Simulation summary

clean W(110), reaction HfCp2Me2 → Hf(C5H5)2Me* + Me* (HfCp2Me2 = bis(cyclopentadienyl)dimethylhafnium) at a full inhibitor layer of butanethiol (bound by BuSH → C4H9S* + ½ H2; 6.1 per nm²), less one molecule per cell,, 1.48 nm² cell, gas at 10 Pa by transition-state theory on optB88-vdW//r²SCAN+rVV10 (remark: not checked against measurements; from a constrained structure, not a true saddle; the final products' energy is unknown; the reference layer relaxed to a lower form; with estimated vibrations) => log10 of the net rate per site in s⁻¹, ignoring competing reactions (150 °C) -46.3, log10 of the net rate per site in s⁻¹, ignoring competing reactions (250 °C) -38.2, log10 of the net rate per site in s⁻¹, ignoring competing reactions (350 °C) -32.7
chlorinated monoclinic HfO2(-111), with 2.3 terminal Cl and 6.9 bridging Cl per nm², reaction Ru(dmbd)(CO)3 → Ru(dmbd)(CO)2* + CO (Ru(dmbd)(CO)3 = tricarbonyl(2,3-dimethylbutadiene)ruthenium), 1.31 nm² cell by r²SCAN+rVV10 (remark: includes the strain of a crowded layer) => length of the new Ru-Cl bond in the product 2.63 Å
methylated amorphous SiO2 (a model of SiOCH), with 2.8 Si-CH3 and 1.4 OH per nm², carrying the product of O-H* + Mo(MeCp)(CO)2(NO) → O-Mo(CO)2(NO)* + MeCpH, reaction Mo(CO)2(NO)* + H2 → Mo(CO)(NO)(H2)* + CO, 1.45 nm² cell, gas at 10 Pa by transition-state theory on rev-vdW-DF2//r²SCAN+rVV10 (remark: not checked against measurements; a lower path may exist; one patch of a glass that a learned potential made; the slab may have a lower form) => Arrhenius activation energy of the reaction from the adsorbed state (250 °C) 1.88 eV, log10 of the rate constant of the reaction from the adsorbed state in s⁻¹ (250 °C) -5.1, log10 of the reverse rate constant in s⁻¹ (250 °C) 5.8, log10 of the reaction probability per collision (250 °C) -20.4
pristine TiN(100), reaction Mo(CO)6 → Mo(CO)5* + CO* at a full inhibitor layer of octylphosphonic acid (bound by OctPO3H2 → PC8H18O3* + ½ H2; 5.0 per nm²), 1.78 nm² cell by rev-vdW-DF2//r²SCAN+rVV10 (remark: not checked against measurements; a surface atom is drawn up, over an unknown barrier; from a constrained structure, not a true saddle) => transition-state energy (relative to the separated reactants) 5.85 eV, shift of the transition-state energy by the inhibitor (inhibited less uninhibited surface, each at its best site) 6.42 eV
bare Ru(0001), H2O adsorbed on a full inhibitor layer of pivalic acid (bound by tBuCOOH → C5H9O2* + ½ H2; 3.8 per nm²), 1.57 nm² cell, gas at 10 Pa by transition-state theory on optB88-vdW//r²SCAN+rVV10 (remark: r2SCAN+rVV10 missed its lab check on layers' densities and losses) => log10 of the equilibrium fractional coverage by the intact molecule, ignoring reactions (250 °C) -3.9
2×1 reconstruction of the Si0.5Ge0.5 (100) surface terminated with one hydrogen per dimerized atom, reaction MoOCl4 → MoCl4* + O*, 1.22 nm² cell by rev-vdW-DF2//r²SCAN+rVV10 (remark: r2SCAN+rVV10 missed its lab check on barriers; a higher saddle may lie on the way; an electron probably moves on adsorption; one random arrangement of the alloy; other bonds change too) => activation barrier (from the adsorbed state) 1.03 eV
clean Mo(110), reaction [C6H17N2Si]* + Mo(MeCp)(CO)2(NO) → [C6H17N2Si]Mo(MeCp)(CO)(NO)* + CO (Mo(MeCp)(CO)2(NO) = dicarbonyl(methylcyclopentadienyl)(nitrosyl)molybdenum) at a full inhibitor layer of bis(dimethylamino)dimethylsilane (bound by SiMe2(NMe2)2 → SiC6H17N2* + ½ H2; 2.0 per nm²), 1.54 nm² cell, gas at 10 Pa by transition-state theory on r²SCAN+rVV10 (remark: not checked against measurements; an unconfirmed saddle; the separated products may be too high; with estimated vibrations) => log10 of the net rate per site in s⁻¹, ignoring competing reactions (150 °C) -23.3, log10 of the net rate per site in s⁻¹, ignoring competing reactions (250 °C) -19.7, log10 of the net rate per site in s⁻¹, ignoring competing reactions (350 °C) -17.2
clean Cu(100), reaction MoCl5 → MoCl4* + Cl* at a full inhibitor layer of (dimethylamino)trimethylsilane (bound by SiMe3(NMe2) → SiC5H14N* + ½ H2; 2.0 per nm²), 1.01 nm² cell, gas at 10 Pa by transition-state theory on r²SCAN+rVV10 (remark: not checked against measurements; an unconfirmed saddle; the adsorbed precursor is ionized, so this holds only at about one per cell; with estimated vibrations) => log10 of the net rate per site in s⁻¹, ignoring competing reactions (250 °C) 4.1, log10 of the net rate per site in s⁻¹, ignoring competing reactions (400 °C) 4.1, log10 of the net rate per site in s⁻¹, ignoring competing reactions (550 °C) 3.8